First-principles data

With DFT (r2SCAN), we obtain for Ti4NbCo [C2/m, no. 12] a first-neighbor distance r(Ti–Co) of 2.52 angstrom and a first-neighbor distance r(Ti–Nb) of 2.76 angstrom.

Calculations on CaAsN [P21/m] with DFT (r2SCAN) yield an average QTAIM atomic volume of Ca of 13.0 Å3, an average QTAIM atomic volume of As of 24.3 Å3 and an average QTAIM atomic volume of N of 17.8 Å3.

Calculations on SrY5S6 [C2/m, no. 12] with DFT (r2SCAN) yield a perceptual lightness L* of 86, an a* value of -5, a CIE b* of 56 and a CIE 1976 a,b chroma of 57.

With r2SCAN+rVV10, we obtain for CrGeSe3 [P21/m, no. 11] a K/μ of 1.75, a vl of 3.57 km s⁻¹, a vt of 2.03 km s⁻¹, an average sound velocity of 2.26 km s⁻¹, a Debye temperature (ΘD) of 241 K and a minimum lattice thermal conductivity of 0.55 W/m-K.

Calculations on Ca2Pd5Zn12 [R-3m, no. 166] with DFT (r2SCAN) yield a palladium 4d occupation number per atom of 9.6, an EF-referenced center of mass of the occupied Pd 4d partial DOS of -3.21 eV, a zinc 3d occupation number per atom of 10 and an EF-referenced center of mass of the occupied Zn 3d partial DOS of -7.51 eV.

Calculations on ZnFeSnF6 [C2, no. 5] with r2SCAN+U shifted to the HSE06 gap yield a direct absorption onset at α = 1 μm⁻¹ of 4.69 eV, a computed absorption onset relative to the band gap of 1.31 eV, a direct absorption onset at α = 10 μm⁻¹ of 4.95 eV, a linear absorption coefficient (direct transitions, 589 nm) of 0.00 per μm and a photovoltaic efficiency limit of a 0.5 μm film from direct optical transitions of 0.1 %.

With DFT (r2SCAN), we obtain for Co2SnP [Pmmn] a cobalt 3d occupation number per atom of 8.0, an EF-referenced center of mass of the occupied Co 3d partial DOS of -2.21 eV, a tin 5s occupation number per atom of 1.5, an EF-referenced center of mass of the occupied Sn 5s partial DOS of -7.83 eV, a tin 5p occupation number per atom of 2.6 and an EF-referenced center of mass of the occupied Sn 5p partial DOS of -3.96 eV.

Calculations on Ba8AuP5 [I-4] with r2SCAN+rVV10 yield an elastic constant C16 of -2.4 GPa.